r2SCAN meta-GGA run on amorphous In-Ga oxide (In:Ga = 3:1), Ga atom (neighbours O at 1.79, 1.84, 1.85 and 1.91 Å; nearest metal In at 2.98 Å), defect-free, quenched sample 2 (remark: not checked against measurements; a learned potential made the glass) finished: initial-state Ga 1s binding-energy shift (relative to its element's mean in the defect-free film) = -0.19 eV
transition-state theory on rev-vdW-DF2//r²SCAN+rVV10 run on Mo (110), bare, reaction Ru(tmm)(CO)3 → C7H5O3Ru* + H* (by C-H scission; Ru(tmm)(CO)3 = tricarbonyl(trimethylenemethane)ruthenium) at a full inhibitor layer of trimethoxy(propyl)silane (bound by Si(nPr)(OMe)3 → SiC5H13O2* + CH2O* + ½ H2; 2.0 per nm²), supercell area 1.54 nm², p_gas = 10 Pa (remark: not checked against measurements; an unconfirmed saddle; assumes that the H is carried off; with estimated vibrations) finished: log10 of the net rate per site in s⁻¹, ignoring competing reactions (150 °C) = -5.0, log10 of the net rate per site in s⁻¹, ignoring competing reactions (250 °C) = -4.6, log10 of the net rate per site in s⁻¹, ignoring competing reactions (350 °C) = -4.3
r²SCAN on r²SCAN+rVV10 geometries run on amorphous SiO2 with 4.1 Si-CH3 per nm², intact adsorbed HfF4, coverage 0.69 per nm² (remark: one small patch, and a learned potential made the glass) finished: shift of the vacuum level by the adsorbate (relative to the adsorbate-free surface) = 0.84 eV
harmonic transition-state theory on optB88-vdW//rev-vdW-DF2 run on reaction Al(CH3CH(CH2)CH3)3* → Al(CH3CH(CH2)CH3)2* + CH3CH(CH2)CH3* on Al-terminated Al3Ta(110) (remark: the same calculation in rev-vdW-DF2 missed its lab check on barriers) finished: log10 of the forward rate constant in s⁻¹ (200 °C) = 12.2, log10 of the forward rate constant in s⁻¹ (300 °C) = 12.2, log10 of the forward rate constant in s⁻¹ (400 °C) = 12.3, log10 of the backward rate constant in s⁻¹ (300 °C, per site at unit coverages) = 8.4, log10 of the reaction probability per collision from the gas (300 °C) = 0.0
harmonic transition-state theory on rev-vdW-DF2 run on elementary step Nb(CH2)(CH3)2Cl2* + * → Nb(CH3)2Cl2* + CH2* on Si-terminated NbSi2(10-12) (remark: this method missed its lab check on barriers; a bond is so stretched that an adsorbate may be little more than its pieces; the barrier may be far too high, as the path may not begin at the reactant's lowest pose) finished: log10 of the forward rate constant in s⁻¹ (200 °C) = -0.4, log10 of the forward rate constant in s⁻¹ (300 °C) = 2.0, log10 of the forward rate constant in s⁻¹ (400 °C) = 3.6
DFT (PBEsol) run on Pca2_1 ZrO2:(La,Ti) with 6.25% La and 3.12% Ti on the cation sublattice and 1.56% charge-compensating V_O on the O sublattice, fully relaxed, single Zr29La2TiO63 SQS (remark: not checked against measurements) finished: lattice constant a = 5.274 Å, lattice constant b = 5.072 Å, lattice constant c = 5.107 Å
HSE06 hybrid DFT run on beta-Si3N4 (space group P6_3/m), Si antisite on the N site adjacent to the O interstitial, charge 0, spin 1/2, on the N site with 3 Si at a mean 1.74 Å, about C1 symmetry, nucleus: Si with 4 N at 1.72 to 1.82 Å, 3.0 Å from the atom with the most spin (remark: this charge is never the stable one; the isotropic part lacks core polarization) finished: principal ²⁹Si hyperfine value (smallest in size) = -18.4 MHz, principal ²⁹Si hyperfine value (middle in size) = -18.9 MHz, principal ²⁹Si hyperfine value (largest in size) = -20.6 MHz
r2SCAN meta-GGA run on amorphous In-Ga-Zn-O (In:Ga:Zn = 4:1:1), In atom (bonded to 6 O; 3.93 Å from the defect) at an O vacancy (charge +2; the missing O was bonded to 4 In; nearest metals In at 2.3 Å, In at 2.3 Å, In at 2.5 Å, In at 2.6 Å and Ga at 3.7 Å) (remark: such values missed their lab check, which had only other elements; a learned potential made the glass) finished: quadrupole coupling C_Q of ¹¹⁵In = 291 MHz, field-gradient asymmetry η = 0.48
r2SCAN meta-GGA run on monoclinic ZrO2, Co on the Zr site, M_tot = 5 μ_B at q = +2, M_tot = 4 μ_B at q = +1 (remark: the same atoms are lower as another defect; the spin is unsure; one charge would lose its carrier to a band; the host also self-traps holes; from an extrapolated curve; such barriers missed their lab check, and real ones can be far lower) finished: classical capture barrier from the configuration-coordinate curves (hole capture at charge +1) = 0.27 eV, Marcus capture barrier (hole capture at charge +1) = 0.27 eV
RPBE//rev-vdW-DF2 run on SiHCl(ads) → SiCl(ads) + H(ads) on Si-terminated IrSi(011) (axes b < a < c) (remark: not checked against measurements) finished: reaction energy (each species adsorbed separately) = -0.05 eV
r²SCAN+rVV10 run on rutile TiO2 with 6 Hf for Ti in 8 formula units, one quasi-random cell, stress-free, space group Cm, the ideal rutile cell's axes a ≤ b (remark: not checked against measurements; the cell is polar, so this may be a frozen ferroelectric's response; undoped rutile TiO2 comes out much too soft; includes local shifts around the defects) finished: ionic polarization from formal charges = 6.8 μC/cm²
detailed balance with unit sticking on rev-vdW-DF2 run on HCN adsorbed on Si-terminated ZrSi2(021) (axes c < a < b) (remark: this method missed its lab check on binding energies) finished: log10 of the desorption rate constant in s⁻¹ (200 °C) = -1.5, log10 of the desorption rate constant in s⁻¹ (300 °C) = 1.7, log10 of the desorption rate constant in s⁻¹ (400 °C) = 4.0